{"compound": "monoclinic Ga₃InAs₂Sb₂", "space_group": "Pm, #6", "system": "neutral Gaᵢ, calculated in a cell of 32 atoms", "method": "PBE+D3(BJ)", "density of states N(E) averaged over approximately EF ± 0.4 eV [states/eV per atom]": 0.115}
{"compound": "cubic Cs₂SiF₆(110) surface", "space_group": "Fm3̄m, #225", "system": "9.4 Å thick", "method": "PBEsol", "ionization potential (IP) [eV]": 7.83}
{"compound": "In3Ga2P2As3", "space_group": "R3m", "method": "PET-OMat-S (machine-learned potential)", "compression modulus [GPa]": 55}
{"compound": "rhombohedral SnMg₂SiO₆", "space_group": "R3, #146", "method": "PBE", "speed of sound (shear waves, polycrystal) [km s⁻¹]": 4.383, "ΘD (elastic) [K]": 666.7}
{"compound": "α-Si3N4", "space_group": "P31c", "system": "S substituting for N (site 4 of 4), 1 in 16", "method": "PBE", "energy of substitution [eV]": 4.78}
{"compound": "Ga2AlInO6", "space_group": "Cm", "method": "MACE-MPA-0 (machine-learned potential)", "compression modulus [GPa]": 141}
{"compound": "tetragonal SrNa₂GeS₄", "space_group": "I4̄2m, #121", "experiment": "SrNa2GeS4 (trigonal, R3c): density 2.998 g/cm³ (calculated from X-ray cell)", "method": "PBEsol", "volumetric mass density [g/cc]": 2.942, "⟨dNN⟩ [Å]": 2.442, "lattice constant a [Å]": 7.154, "cell parameter along the c axis [Å]": 7.379, "average nearest-neighbor distance around Na (CN = 4) [Å]": 2.687}
{"compound": "H2NiO2", "space_group": "P-3m1", "system": "sheet, 2 layers", "method": "LDA+U", "largest atomic spin magnetic moment [Bohr magnetons]": 1.690}
{"compound": "BiSbScFeO6", "space_group": "R3", "method": "HSE06", "calculated band gap Eg [eV]": 2.97}
{"compound": "zinc-blende SiGe", "space_group": "F4̄3m, #216", "system": "neutral Si(Ge), calculated in a cell of 32 atoms", "experiment": "Si0.5Ge0.5 (alloy, amorphous): optical gap 1.43 eV (film, hydrogenated a-Si,Ge:H, about 50 at.% Ge, magnetron sputtered, Tauc plot)", "method": "GFN1-xTB (tight binding)", "calculated largest gap near EF [eV]": 0.320, "calculated energy gap between occupied and unoccupied states [eV]": 0.320}
{"compound": "rhombohedral Ta₂BP", "space_group": "R3̄m, #166", "system": "neutral V(Ta), calculated in a cell of 28 atoms", "method": "PBEsol", "density of states N(E) averaged over approximately EF ± 0.4 eV [states/eV per atom]": 0.385}
{"compound": "Ta2W2Ge3Si5", "space_group": "Pm", "system": "neutral Ge-on-Si antisite (site 4 of 5), 24-atom cell", "method": "PBEsol", "density of states N(E) averaged over approximately EF ± 0.4 eV [states/eV per atom]": 0.255}
{"compound": "rhombohedral MnB₂VO₆", "space_group": "R3̄, #148", "system": "In(V), 1 out of 4", "method": "r2SCAN", "remark": "doubtful: it includes the strain energy of another functional's geometry", "energy of substitution [eV]": 2.18}
{"compound": "hexagonal WN", "space_group": "P6₃mc, #186", "system": "P(N), 1 out of 18", "method": "r2SCAN", "density of states N(E) averaged over approximately EF ± 0.4 eV [states/eV per atom]": 0.489}
{"compound": "hexagonal HfSiO₄(101̄0) surface", "space_group": "P6₃mc, #186", "system": "5.1 Å thick", "method": "r2SCAN", "⟨dNN⟩ [Å]": 1.685, "film thickness (nucleus to nucleus) [Å]": 2.457, "shortest nearest-neighbor distance [Å]": 1.616}
{"compound": "CdZnO2", "space_group": "P3m1", "system": "(11-20) surface, 6.9 Å film", "method": "MACE-MPA-0 (machine-learned potential)", "surface energy σ [J/m²]": 0.61}
{"compound": "YSc4N5", "space_group": "C2/m", "system": "neutral Sc vacancy (site 1 of 2), 30-atom cell", "method": "rSCAN", "remark": "doubtful: the moment doesn't fit the electron count, so bands are partly filled on this k-mesh", "total spin magnetic moment of the cell [Bohr magnetons]": 1.743, "largest atomic spin magnetic moment [Bohr magnetons]": 0.293}
{"compound": "tetragonal Ba₂S₃(110) surface", "space_group": "I4₁md, #109", "system": "4.3 Å thick", "method": "PBE+D3(BJ)", "conduction band minimum below the vacuum level [eV]": 2.54}
{"compound": "Zr3CN", "space_group": "R-3", "system": "neutral C interstitial, 30-atom cell", "method": "r2SCAN", "density of states N(E) averaged over approximately EF ± 0.4 eV [states/eV per atom]": 0.487}
{"compound": "rhombohedral SnPbSe₂Te", "space_group": "R3m, #160", "system": "two-dimensional structure, 1 monolayer", "method": "PBE", "density of states N(E) averaged over approximately EF ± 0.2 eV [states/eV per atom]": 0.443}
{"compound": "W₄Te₃Se₅", "system": "two-dimensional structure", "method": "PBEsol", "remark": "doubtful", "ionization potential (IP) [eV]": 4.83}
{"compound": "HfTiN2O", "space_group": "Cc", "method": "PBE", "volumetric mass density [g/cc]": 7.668, "⟨dNN⟩ [Å]": 1.963, "lattice constant a [Å]": 9.049, "b-axis length [Å]": 5.385, "cell parameter along the c axis [Å]": 5.763, "conventional-cell β [degrees]": 123.5}
{"compound": "rhombohedral CdCs₂S₂O₆", "space_group": "R3̄m, #166", "method": "LDA", "single-crystal elastic constant C44 [GPa]": 20.91, "maximum zone-centre phonon frequency ω_max of the modelled cell [cm^-1]": 937.6, "ν (Hill average)": 0.295, "polycrystalline longitudinal sound velocity [km s⁻¹]": 4.057, "speed of sound (shear waves, polycrystal) [km s⁻¹]": 2.187, "ΘD (elastic) [K]": 284.4}
{"compound": "CaSrH₄", "system": "(010)-oriented slab, about 14 Å thick, orientation given in the ordered crystal's axes, with fluorine in place of the outermost hydrogen", "method": "HSE06", "calculated minimum direct band gap [eV]": 3.462}